Computed values

formula & symmetry & case & theory & remark & result \\
\hline
C2 Ge2 Si3 Sn1 & Fmm2 & - & BEEF-vdW & - & DOS near E$_{F}$ (about ±0.2 eV) 0.252 states/eV per atom \\
1T-PdSe2 & P-3m1 & Pt substituting for Pd, 1 in 9 & rVV10 & - & energy of substitution -0.26 eV \\
Co4 Pd1(11$\bar{2}$0) slab & R$\bar{3}$m & d$_{slab}$ = 7.6 Å & PBEsol & - & net magnetic moment μ 1.45 μB/atom \\
CoNbGe2 & P4/nmm & (100) surface, 12.9 Å film & r2SCAN & - & nearest-neighbor distance averaged over all atoms 2.472 angstrom; slab thickness between the outermost nuclei 11.34 angstrom; closest atom–atom distance 2.286 angstrom \\
RuRh3 & P63/mmc & - & LDA & - & calculated electronic band gap 0.00 eV \\
Al3 As3 In1 Sb1(010) slab & Cm & d$_{slab}$ = 4.2 Å & HISS & - & IP 6.10 eV \\
Ta3 W2 & I4/mmm & W-site Nb, sublattice concentration 1/10 & r2SCAN & - & a 3.247 angstrom; c lattice constant 16.25 angstrom; avg. dopant–NN distance (8 neighbors) 2.816 angstrom; lattice volume change on a per-atom basis 0.537 % \\
BaLaMn2S5 & P4/mmm & neutral S-on-Mn antisite, 36-atom cell, from the pure elements & PBEsol & not the ground state; doubtful & formation energy 0.47 eV \\
Mo13 Ta3 & Amm2 & Ta-site Hf (site 1 of 2), sublattice concentration 1/6 & r²SCAN+SOC & - & DOS near E$_{F}$ (about ±0.4 eV) 0.491 states/eV per atom \\
B1 Se3 Y4 & Cmmm & - & r2SCAN & - & mean atomic volume 23.1 Å3/atom \\
Al3 Co1 Ni2 Zr3(10$\bar{1}$0) slab & P$\bar{6}$2m & d$_{slab}$ = 11.7 Å & HSE12 & - & vacuum work function 3.71 eV \\
Bi2 Ge3 O9 & P6$_{3}$/m & Bi-site Re, sublattice concentration 1/4 & PBEsol & - & net spin magnetisation per cell 2 μB \\